WO3 (P4/nmm), Rh substituting for W, 1 in 8 by PBEsol+SOC (remark: doubtful: the moment doesn't fit the electron count, so bands are partly filled on this k-mesh) → computed largest energy gap near the Fermi level 0.715 eV, computed energy gap between occupied and unoccupied states 0.000 eV; vs lab value: WO3 (P21/c): band gap = 2.7 eV (n-type)
AgGdSi (P-62m, no. 189), Hf-for-Gd substitution (HfGd), substitution level 1/9 by PBEsol → cell parameter a 6.935 Å, lattice parameter c 4.171 Å, ⟨dNN⟩ (dopant site, 15-fold coordination) 3.186 Å, change in average atomic volume -1.957 %
NbPt3Ti2 (Imma, no. 74), (001) face, 5.9 Å thick film by r2SCAN → E_surf 2.4 J/m2
MoNbTi (P3m1, no. 156), (11-20) face, 8.9 Å thick film by r2SCAN → mean nearest-neighbour distance 2.612 Å, slab thickness between the outermost nuclei 6.641 Å, minimum atomic pair distance r_min 2.583 Å
Al2AsGa2P3 (P3m1, no. 156), (11-20) face, 9.7 Å thick film by HSE06 → computed lowest direct bandgap 2.442 eV
GePt5 (C2/m, no. 12) by PBEsol → Debye temperature (elastic) 236.6 K
Al4InP5 (I-4, no. 82) by HSE06 → cell volume per atom 21 Å^3/atom
CoFe4Mn2 (R3m, no. 160) by r²SCAN+rVV10 → density of electronic states g(E) within roughly 0.2 eV on either side of the Fermi level 0.681 states/eV per atom, spin polarisation in the vicinity of the Fermi level -56.03 %, maximum atom-resolved spin moment 3.561 μ_B
Li2ZnSiS4 (I-4) by r2SCAN → ΔHf -1.2 eV per atom
C40 VSi2 (P6222), (11-20) surface, 5.3 Å film by r2SCAN → computed E_gap 0.0 eV; vs lab value: bulk VSi2 (P6222): band gap = 0 eV (a metal, no gap)
BaSe3Si (C2/m, no. 12) by PBEsol → Debye temperature (elastic) 168.2 K
CuSc3Si2Zn3 (P-62m, no. 189) by r²SCAN+D3(BJ) → ΔHf -0.7 eV per atom
CoCu5Ti6 (Cmm2, no. 35), (010) face, 6.5 Å thick film by optPBE-vdW → WF 4.3 eV
GdGeSc (I4/mmm, no. 139) by r2SCAN (remark: doubtful: it includes the strain energy of another functional's geometry) → ΔHf -0.8 eV per atom
Ca2Pd3Sb2 (C2/m, no. 12), (100) face, 9.9 Å thick film by HISS → density of electronic states g(E) within roughly 0.2 eV on either side of the Fermi level 0.394 states/eV per atom
HoS2Tl (R-3m, no. 166) by WC (remark: not the ground state) → net spin moment 1.0 μB/atom